Calculated properties

crystal  space group  system  functional  remark  result
Na4AgCl5  R-3m  -  PET-MAD-S 1.6 (machine-learned potential)  without LO-TO splitting  ω_max(Γ) 252 cm^-1
tetragonal NiCuSn₄  P4/mmm  substitutional Al impurity at the Sn site, 1/16 substitution  DFT (PBEsol)  -  substitution energy E_sub -0.23 eV
tetragonal Zr₂PbO₂  I4/mmm  -  MS0  -  density of states N(E) averaged over approximately E_F ± 0.4 eV 0.424 states/eV per atom
trigonal RuRh  P3̄m1  -  MACE-MPA-0 (machine-learned potential)  -  volume 14.0 Å3/atom
tetragonal BaMg₄Ge₃  P4/mmm  -  DFT (PBEsol)  -  density of states N(E) averaged over approximately E_F ± 0.4 eV 0.189 states/eV per atom
(110)-oriented tetragonal SrCa₂Au surface  P4mm  5.3 Å thick  r2SCAN+SOC  doubtful: it includes the strain energy of another functional's geometry  surface energy per unit area 0.52 J m⁻²
BaRhIrSn2  P4/nmm  neutral Sn-on-Rh antisite, 30-atom cell  rVV10  -  density of states N(E) averaged over approximately E_F ± 0.4 eV 0.650 states/eV per atom
Y3CoTe  P21/m  (110) surface, 6.9 Å film  DFT (PBEsol)  -  mean NN distance 2.672 Å; geometric slab thickness excluding atomic radii 6.240 Å; minimum interatomic distance 2.324 Å
monoclinic TaMo₂S₃Se₃  Cm  -  r2SCAN+D3(BJ)  -  E_form -0.97 eV per atom
(110)-oriented cubic TiRhCoSn surface  F4̄3m  6.5 Å thick  rVV10  not the ground state  E_vac − E_F 4.52 eV
tetragonal Ba₂Ti₂O₅  P4/mmm  neutral Ti self-interstitial, 36-atom supercell  hybrid DFT (HSE06)  -  density of states N(E) averaged over approximately E_F ± 0.4 eV 0.274 states/eV per atom
tetragonal CaNi₂Ga₂  I4/mmm  -  MACE-MPA-0 (machine-learned potential)  without LO-TO splitting  ω_max(Γ) 195 cm^-1
trigonal PtSnMoS₆  P312  sheet, 1-layer slab  DFT (r2SCAN)  -  electron affinity χ 5.52 eV
(001)-oriented orthorhombic LaIrIn₂ surface  Cmcm  12.2 Å thick  DFT (r2SCAN)  -  density of states N(E) averaged over approximately E_F ± 0.2 eV 0.593 states/eV per atom
phenacite-type Ge₃N₄  -  substitutional Li impurity at the Ge site, 1/18 substitution  vdW-DF-cx  -  total magnetization of the cell 2.999 Bohr magnetons; largest atomic spin magnetic moment 0.607 Bohr magnetons
tetragonal ordered Sr₀.₅Ca₁.₅Zn  P4/mmm  -  DFT (PBEsol)  -  single-crystal elastic constant C33 43.28 GPa; single-crystal elastic constant C44 15.26 GPa; ν_VRH 0.216; aggregate compressional wave velocity V_P 3.926 km/s; transverse wave speed c_T in a polycrystalline solid 2.363 km/s; elastic Debye temperature θ_D 249.0 K